Computed values

| Crystal | Space group | System | Method | Remark | Result |
|---|---|---|---|---|---|
| NiRuGe<sub>2</sub> | Pmn2<sub>1</sub> | -2% biaxial strain in the (010) plane | DFT-r2SCAN | - | E<sub>strain</sub> 9.232 meV/atom; half-trace of the in-plane stress tensor (compression negative) -4.916 GPa |
| CdLi<sub>2</sub>SiO<sub>4</sub> | C2/m | +2.4% biaxial strain in the (001) plane | DFT-PBE | - | conduction-band effective mass 0.40 m₀ |
| Sn<sub>8</sub>AuPd | C222 | +0.8% biaxial strain in the (010) plane | PET-MAD-S 1.6 (machine-learned potential) | - | mean atomic volume 25.0 Å³/atom |
| SnLi<sub>8</sub>O<sub>6</sub> | R-3 | - | TASK | - | conduction-band effective mass 0.72 m₀ |
| MoWO<sub>6</sub> | P4cc | -1.5% biaxial strain in the (100) plane | DFT-r2SCAN | without LO-TO splitting | highest optical phonon frequency at Γ 1062 1/cm |
| Li4Fe4As3Bi | P4mm | -2.4% uniaxial strain along [001] | DFT-PBEsol | - | DOS within ~0.4 eV of E<sub>F</sub> 0.647 states/eV per atom; spin polarization near the Fermi level -28.27 %; highest spin moment of any atom 0.356 μB |
| Bi<sub>2</sub>FeCr | P-3m1 | on the lattice of CrFeSb2 | optB88-vdW | - | DOS within ~0.2 eV of E<sub>F</sub> 0.721 states/eV per atom; average v<sub>F</sub> 3.606 10⁵ m/s; spin polarization near the Fermi level 32.19 %; highest spin moment of any atom 2.581 μB |
| TaWSSe3 | Pm | -1.5% uniaxial strain along [100] | r²SCAN+D3(BJ) | - | a 5.713 Å; b-axis lattice constant 3.354 Å; lattice constant c 12.87 Å; theoretical density 8.538 g/cm3; mean distance to the closest neighbouring atom 2.486 Å; min. W–1NN distance 2.407 Å |